crystal  space group  method  result
trigonal PdSnF6  P-31c, No. 163  r2SCAN  electron density of states mass 12 m_e; effective density of conduction states at 300 K 1.1e+21 per cm³; distance to the next conduction band of its spin 0.10 eV; hole mass 20 m_e; hole density of states mass 20 m_e; effective density of valence states at 300 K 2.2e+21 per cm³
Rb2GeF6  P-3m1  r2SCAN  electron density of states mass 0.61 m_e; effective density of conduction states at 300 K 1.2e+19 per cm³; distance to the next conduction band 3.46 eV; hole mass 23 m_e; hole density of states mass 36 m_e; effective density of valence states at 300 K 5.4e+21 per cm³
triclinic Al(NO3)(SeO4)·7H2O  P-1, No. 2  r²SCAN+rVV10  electron density of states mass 9.7 m_e; effective density of conduction states at 300 K 7.6e+20 per cm³; distance to the next conduction band 0.05 eV; hole density of states mass 21 m_e; effective density of valence states at 300 K 2.3e+21 per cm³; distance to the next valence band 0.00 eV
monoclinic C17H17N3Zn  C2/c, No. 15  r²SCAN+rVV10  electron density of states mass 7.3 m_e; effective density of conduction states at 300 K 5e+20 per cm³; distance to the next conduction band 0.01 eV; hole density of states mass 18 m_e; effective density of valence states at 300 K 2e+21 per cm³; distance to the next valence band 0.00 eV
C3H10CaCl2N2O4  P-1  r²SCAN+rVV10  electron density of states mass 7.3 m_e; effective density of conduction states at 300 K 4.9e+20 per cm³; distance to the next conduction band 0.04 eV; hole mass 8.8 m_e; hole density of states mass 8.8 m_e; effective density of valence states at 300 K 6.5e+20 per cm³
hexagonal Rb5AgP2  P6_3/mmc, No. 194  r²SCAN+rVV10  electron density of states mass 0.27 m_e; effective density of conduction states at 300 K 3.6e+18 per cm³; distance to the next conduction band 0.70 eV; hole mass 2.2 m_e; hole density of states mass 4.2 m_e; effective density of valence states at 300 K 2.2e+20 per cm³
orthorhombic KGaGeSe3  Cmcm, No. 63  r²SCAN+rVV10  electron density of states mass 0.55 m_e; effective density of conduction states at 300 K 1e+19 per cm³; distance to the next conduction band 0.08 eV; hole mass 0.33 m_e; hole density of states mass 0.61 m_e; effective density of valence states at 300 K 1.2e+19 per cm³
orthorhombic RbCaCuF6  Imma, No. 74  r2SCAN  electron density of states mass 11 m_e; effective density of conduction states at 300 K 8.9e+20 per cm³; distance to the next conduction band of its spin 0.54 eV; hole mass 6.9 m_e; hole density of states mass 12 m_e; effective density of valence states at 300 K 1e+21 per cm³
tetragonal Li2InGaS4  I-4, No. 82  r2SCAN  electron density of states mass 0.36 m_e; effective density of conduction states at 300 K 5.4e+18 per cm³; distance to the next conduction band 0.89 eV; hole mass 1.2 m_e; hole density of states mass 1.5 m_e; effective density of valence states at 300 K 4.5e+19 per cm³
orthorhombic KV2SbO8  Pnma, No. 62  r2SCAN  electron density of states mass 9.0 m_e; effective density of conduction states at 300 K 6.7e+20 per cm³; distance to the next conduction band 0.00 eV; hole mass 5.7 m_e; hole density of states mass 11 m_e; effective density of valence states at 300 K 8.9e+20 per cm³
trigonal RaSnTeO6  P312, No. 149  r2SCAN  electron density of states mass 0.42 m_e; effective density of conduction states at 300 K 6.8e+18 per cm³; distance to the next conduction band 2.95 eV; hole mass 4.1 m_e; hole density of states mass 12 m_e; effective density of valence states at 300 K 1.1e+21 per cm³
orthorhombic Ba2MnS3F2  Pnma, No. 62  r2SCAN  electron density of states mass 6.5 m_e; effective density of conduction states at 300 K 4.1e+20 per cm³; distance to the next conduction band of its spin 0.00 eV; distance to the conduction bottom of the other spin 1.03 eV; hole mass 5.6 m_e; hole density of states mass 5.9 m_e
trigonal Cs3Cd2SnF9  P-3m1, No. 164  r2SCAN  electron density of states mass 0.52 m_e; effective density of conduction states at 300 K 9.5e+18 per cm³; distance to the next conduction band 1.44 eV; hole mass 1.6 m_e; hole density of states mass 2.6 m_e; effective density of valence states at 300 K 1e+20 per cm³
Rb2BaThO4  P2/m  r2SCAN  electron density of states mass 0.59 m_e; effective density of conduction states at 300 K 1.1e+19 per cm³; distance to the next conduction band 0.34 eV; hole mass 1.8 m_e; hole density of states mass 2.9 m_e; effective density of valence states at 300 K 1.2e+20 per cm³
tetragonal CuCoMnO4  P4_122, No. 91  r²SCAN+U  electron density of states mass 1.3 m_e; effective density of conduction states at 300 K 3.6e+19 per cm³; distance to the next conduction band of its spin 0.06 eV; distance to the conduction bottom of the other spin 1.16 eV; hole mass 3.4 m_e; hole density of states mass 3.7 m_e
orthorhombic BaY2Se4  Pnma, No. 62  r²SCAN+rVV10  electron density of states mass 0.58 m_e; effective density of conduction states at 300 K 1.1e+19 per cm³; distance to the next conduction band 0.23 eV; hole mass 0.75 m_e; hole density of states mass 1.1 m_e; effective density of valence states at 300 K 2.9e+19 per cm³
CsNaNbOF5  Pbcn  r2SCAN  electron density of states mass 33 m_e; effective density of conduction states at 300 K 4.7e+21 per cm³; distance to the next conduction band 0.00 eV; hole mass 26 m_e; hole density of states mass 20 m_e; effective density of valence states at 300 K 2.3e+21 per cm³
monoclinic CaTe2O5  P2_1/c, No. 14  r2SCAN  electron density of states mass 1.1 m_e; effective density of conduction states at 300 K 2.7e+19 per cm³; distance to the next conduction band 0.10 eV; hole mass 5.0 m_e; hole density of states mass 6.0 m_e; effective density of valence states at 300 K 3.7e+20 per cm³
orthorhombic RbLuMnTe3  Cmcm, No. 63  r²SCAN+rVV10  electron density of states mass 3.4 m_e; effective density of conduction states at 300 K 1.6e+20 per cm³; distance to the next conduction band of its spin 0.00 eV; hole mass 0.75 m_e; hole density of states mass 1.0 m_e; effective density of valence states at 300 K 2.6e+19 per cm³
monoclinic BaZrMoN4  P2_1/m, No. 11  r2SCAN  electron density of states mass 1.7 m_e; effective density of conduction states at 300 K 5.6e+19 per cm³; distance to the next conduction band 0.29 eV; hole mass 1.7 m_e; hole density of states mass 4.1 m_e; effective density of valence states at 300 K 2.1e+20 per cm³
orthorhombic gadolinium dioxycarbonate (Gd2O2(CO3))  Ama2, No. 40  r2SCAN  electron density of states mass 4.2 m_e; effective density of conduction states at 300 K 2.1e+20 per cm³; distance to the next conduction band of its spin 0.00 eV; hole mass 2.9 m_e; hole density of states mass 7.6 m_e; effective density of valence states at 300 K 5.2e+20 per cm³
Gd2GeCl2  P-3m1  r²SCAN+rVV10  electron density of states mass 0.94 m_e; effective density of conduction states at 300 K 2.3e+19 per cm³; distance to the next conduction band of its spin 0.00 eV; hole mass 1.3 m_e; hole density of states mass 2.4 m_e; effective density of valence states at 300 K 9.2e+19 per cm³
monoclinic PaSnSe3  P2_1/m, No. 11  r²SCAN+rVV10  electron density of states mass 1.0 m_e; effective density of conduction states at 300 K 2.6e+19 per cm³; distance to the next conduction band of its spin 0.26 eV; hole mass 8.6 m_e; hole density of states mass 9.9 m_e; effective density of valence states at 300 K 7.8e+20 per cm³
orthorhombic CaYbInSe4  Pnma, No. 62  r²SCAN+rVV10  electron density of states mass 8.2 m_e; effective density of conduction states at 300 K 5.9e+20 per cm³; distance to the next conduction band of its spin 0.00 eV; hole mass 2.8 m_e; hole density of states mass 4.2 m_e; effective density of valence states at 300 K 2.2e+20 per cm³